When an inhibitor layer of 3-hexyne (bound by hexyne + H* → C6H11*) on Cu2O(100) with 5.6 bridging OH/nm² (model of native copper oxide) (1.43 nm² cell) is calculated with rev-vdW-DF2//r2SCAN+rVV10 (remark: r2SCAN+rVV10 missed its lab check on layers' densities and losses; this layer may not form), the reaction energy per newly adsorbed molecule as the surface density rises from 0 to 0.7 molecules/nm² is -1.53 eV, the reaction energy per newly adsorbed molecule as the surface density rises from 0.7 to 1.4 molecules/nm² is -1.64 eV, the reaction energy per newly adsorbed molecule as the surface density rises from 1.4 to 2.1 molecules/nm² is -1.61 eV, the reaction energy per newly adsorbed molecule as the surface density rises from 2.1 to 2.8 molecules/nm² is -1.52 eV and the reaction energy per newly adsorbed molecule as the surface density rises from 2.8 to 3.5 molecules/nm² is -0.50 eV.
When the reaction Ti(Cp)* → Ti* + (Cp)* on N/Ti-terminated TiN(100) is calculated with harmonic transition-state theory on r2SCAN+rVV10//rev-vdW-DF2 (remark: the same calculation in rev-vdW-DF2 missed its lab check on barriers; the saddle has no imaginary mode on a rigid slab), the log10 of the rate constant of the forward reaction in s⁻¹ at 200 °C is -8.4, the log10 of the rate constant of the forward reaction in s⁻¹ at 300 °C is -4.7, the log10 of the rate constant of the forward reaction in s⁻¹ at 400 °C is -2.2 and the log10 of the backward rate constant in site⁻¹ s⁻¹ at 300 °C and unit coverages is 12.8.
When the reaction PH3(g) → PH2* + H* (dissociative adsorption) at the two atoms of one dimer (bare Si and bare Si) on clean Si(001)-2x1, one subsurface Sn just under the site (2.36 nm² cell) is calculated with transition-state theory on r2SCAN+rVV10 (remark: this method missed its lab check on barriers; the adsorbed state is at another site), the log10[k(400 °C)/s⁻¹], starting from the adsorbed state is 7.4, the log10[k(600 °C)/s⁻¹], starting from the adsorbed state is 8.5, the log10[k(800 °C)/s⁻¹], starting from the adsorbed state is 9.3 and the log10[k(1000 °C)/s⁻¹], starting from the adsorbed state is 9.8.
When a C atom (in C13H17HfO4; bonded to H, O and 2 C) of the adsorbed product of the step O-Hf(MeCp)2(OMe)* + O3 → O-Hf(MeCp)(OMe)(MeCpO3)* (earlier: Hf(MeCp)2Me(OMe) binds at O-H and loses Me as CH4) on (101) face of alpha-cristobalite SiO2 carrying 4.9 hydroxyls per square nanometre as single silanols (coverage 0.61 per nm²) is calculated with r2SCAN+rVV10 (remark: the product may have lower forms), the d_C-H is 1.10 Å, the d_C-O is 1.44 Å, the shortest C–C bond is 1.54 Å, the d_max(C–C) is 1.58 Å and the height h above the top non-H atom of the adsorbate-free slab is 1.5 Å.
When off-center H on the Si site in rhodium silicide (RhSi) in Pnma is calculated with r²SCAN (remark: not checked against measurements), the formation energy relative to the most stable H site in the extreme Rh-rich limit, where a native defect has zero formation energy is 0.00 eV, the formation energy relative to the most stable H site in the extreme Si-rich limit, where a native defect has zero formation energy is 2.50 eV and the ΔE_f relative to the most stable H site (midpoint chemical potentials) is 0.95 eV.
We ran HSE06 ΔSCF on a Hf atom (bonded to 5 O at 2.04 to 2.17 Å and 1 Si at 2.79 Å; 2.1 Å from the defect's centre; 1.2 Å into the monoclinic HfO2 from the interface) at an O vacancy (charge 0; 0.5 Å into the monoclinic HfO2 from the interface) in a stack of monoclinic HfO2(001)/amorphous SiO2 stack (remark: atoms' shifts narrowly missed their lab check; one small model of the interface; the frozen core made Hf's shifts 21% too large in test molecules) and found that its Hf 4f core-level shift (CLS) referenced to the mean binding energy within the m-HfO2 in the absence of the defect is 0.10 eV.
We ran r²SCAN on Pd5ZnP in P4/mmm (remark: not checked against measurements) and found that its squared Drude plasma frequency (ħω_p)² along a is 19.8 eV² and its (ħω_p,c)² is 25.7 eV².
When rutile SnO2(110) fluorinated to 4.7 terminal and 4.7 bridging F/nm² and then modified by replacing 4.7 O/nm² at 2 F per O removed (1.29 nm² cell) is calculated with HSE06//r2SCAN+rVV10 (remark: a rebuilt layer, which a real surface needn't reach; sensitive to the slab's thickness), the valence band maximum of the slab's upper half relative to vacuum is -11.78 eV and the vacuum-referenced CBM projected on the upper half of the slab is -8.32 eV.
When the gas-phase ion-pair formation e⁻ + BH2(NEt2) → BH(NEt2)⁺ + H⁻ + e⁻ is calculated with PBE0-D3(BJ)//ωB97X-D3(BJ) (remark: not checked against measurements), the thermochemical onset at 0 K is 9.88 eV.
We ran r²SCAN on an O atom (neighbours Zn at 1.95 Å (which has 5 O), Zn at 1.99 Å (4 O), Zn at 2.15 Å (4 O), In at 2.15 Å (6 O); 3.72 Å from the defect) at an O vacancy holding one H (charge -1; as H on metal; the missing O was bonded to 1 In, 1 Ga and 2 Zn; nearest metals Ga at 1.9 Å, Zn at 2.0 Å, In at 2.2 Å, Zn at 2.7 Å and Ga at 3.5 Å) in amorphous InGaZnO4 of low density (5.53 g/cm³) (remark: not checked against measurements; a learned potential made the glass; it may ionize in a larger cell; metals trap two of the electrons, and in HSE06 such forms are almost never as stable as charge +1; without the cell's charged background, about 0.2 eV higher per unit of positive charge; with the core hole its sign may differ) and found that its O 1s binding energy shift in the initial-state approximation, relative to the O mean in the pristine film is -0.03 eV and its initial-state O 1s core-level shift (CLS) from the same atom's binding energy in the pristine structure is -0.40 eV.
We ran ωB97M-V without VV10//ωB97X-D3(BJ) on gaseous SnHCl3 (name: trichlorohydridotin) (remark: not checked against measurements) and found that its mean electronic polarisability at zero frequency is 11.8 Å^3.
When the elementary reaction SiH4* → SiH3* + H* on the Si-terminated (111) surface of C54-phase TiSi2 at a preadsorbed Cl coverage of 10.3 nm⁻² (1.36 nm² cell) is calculated with harmonic transition-state theory on rev-vdW-DF2 (remark: this method missed its lab check on clean surfaces' barriers; the surface itself rearranges; the layer rearranges into a lower form than its reference; an adsorbed state may be short-lived; the layer has a lower arrangement that the search missed; counts from the reactant's rearranged layer; the top may be too high, as its layer is in a higher form than the reactant's; may include a further rebuilding of the surface), the log10 of the backward rate constant in site⁻¹ s⁻¹ at 300 °C and unit coverages is 5.9.
We ran LDA on wurtzite-structure AlN containing 4.17 at.% strontium and 4.17 at.% titanium relative to total cations (stress-free, one quasi-random Al44Sr2Ti2N48 cell) (remark: the same calculation in r2SCAN+rVV10 missed its lab check) and found that its thickness-mode electromechanical coupling coefficient kt² is 9.0 %.
We ran B3LYP-D4/C-PCM on the reaction of the F⁻ anion with SiF3–SnH3 (model compound for SiGeSn) that cleaves the Si–Sn linkage in water (3 further explicit waters, etchant at 1 mol/L, associative path) (remark: this method missed its lab check; rough, as its top isn't a saddle) and found that its Gibbs free energy at 25 °C of the upper point relative to the lower point (points taken from the ωB97M-V barrier) is 32.4 kJ/mol.
We ran transition-state theory on r2SCAN+rVV10 on the reaction Si-Si + NH3 → Si-NH2 + H-Si of one molecule with one Si-Si bond in amorphous SiC:H with a hydrogen content of 42 at.% (simulation cell Si40C44H60) (at one 2.39 Å bond picked for a low product, with the attacked Si bonded to 1 H, 2 C and 1 Si, and the leaving Si to 2 C and 2 Si at angles of 95°, 115° and 130° to the bond) (remark: not checked against measurements; the glass is a bond-switching model; other bonds change too; no tunnelling or back reaction) and found that its base-10 logarithm of the ZPE-inclusive rate prefactor in s⁻¹ at 25 °C is 15.2, its log10 rate coefficient (s⁻¹, molecule already at the bond, 400 °C) is -11.3, its log10 of the reaction rate per bond in s⁻¹ at 400 °C, in equilibrium with the gas at 1 bar is -19.1, its base-10 logarithm of the ZPE-inclusive rate prefactor in s⁻¹ at 400 °C is 13.7, its log10 rate coefficient (s⁻¹, molecule already at the bond, 900 °C) is -1.1 and its log10 of the reaction rate per bond in s⁻¹ at 900 °C, in equilibrium with the gas at 1 bar is -8.7.
When an unsupported (-201) nanosheet of 4 cation layers taken from the θ polymorph of Al2O3 (C2/m) (indexed on a 11.8 × 2.9 × 5.6 Å cell, bare) is calculated with r2SCAN+rVV10 (remark: not checked against measurements; the film left that phase as it relaxed, and what it became depends on the search), the vertical distance from cation layer 1 to cation layer 2, counted from the surface and averaged over the upper and lower faces is 1.566 Å and the vertical distance from cation layer 2 to cation layer 3, counted from the surface and averaged over the upper and lower faces is 2.852 Å.
When tetragonal P42/nmc ZrO2 with Bi substituting 6.25% of the cation sites and charge-compensating vacancies on 1.56% of the O sites (stress-free, one quasi-random Zr30Bi2O63 cell) is calculated with LDA (remark: the same calculation in r2SCAN+rVV10 missed its lab check), the ε_r^S (static, mean) is 41.0, the lowest principal static dielectric constant at constant strain is 23.0, the middle principal static relative permittivity at fixed strain is 46.7 and the highest principal component of the static clamped-strain permittivity is 53.2.
We ran ωB97M-V without VV10//ωB97X-D3(BJ) on gaseous Ta(NtBu)(NEt2) (name: (tert-butylimido)(diethylamido)tantalum) (remark: not checked against measurements) and found that its mean electronic polarisability at zero frequency is 28.7 Å^3.
When the surface reaction C5H5* + O* → cyclo[CCHCHCHCH]* + OH* over Ir(111) is calculated with optB88-vdW//rev-vdW-DF2 (remark: not checked against measurements), the energy of reaction with all species adsorbed separately is 0.92 eV.
When the reaction CH3C* → CH2C* + H* on Al-terminated Al3Ti(110) is calculated with rev-vdW-DF2, the C–H distance in the transition state, breaking bond is 1.66 Å, the imaginary frequency of the transition state (magnitude, rigid slab) is 625 cm^-1, the total net Bader charge of the adsorbed species in the TS geometry is -2.35 e and the ΔE_ZPE‡ for the forward reaction is -0.15 eV.
When a C atom (bonded to N and 3 C) of intact adsorbed tBuNH2 on Ru(0001), with a quarter layer of O in hcp hollows (2×2) (coverage 0.99 per nm²) is calculated with RPBE ΔSCF on r2SCAN+rVV10 geometries (remark: not checked against measurements; the hole is probably overscreened in this small cell), the core-level C 1s binding-energy shift (relative to C bonded to N and 3 C in gaseous tBuNH2, after adding the adsorbate-free surface's work function) is -0.33 eV.
We ran CCSD(T)//PBE0-D3(BJ) on the gas-phase reaction ZrCpMe3 → ZrCpMe2 + Me (remark: not checked against measurements) and found that its enthalpy of bond dissociation at 298 K is 301.6 kJ/mol.
When the gas-phase dissociation Ti(SiH3)4 → Ti(SiH3)3 + SiH3 is calculated with PBE0-D3(BJ)//ωB97X-D3(BJ) (remark: not checked against measurements), the bond dissociation energy at 0 K is 1.64 eV.
We ran PBEsol on interstitial vanadium (V, which isn't a vacancy) in C in Fd-3m (in the lowest form on its migration path) (remark: a rival form or path lies close; the same calculation in r2SCAN missed its lab check) and found that its relaxation volume ΔV_rel of the 0 charge state is 18.5 Å^3.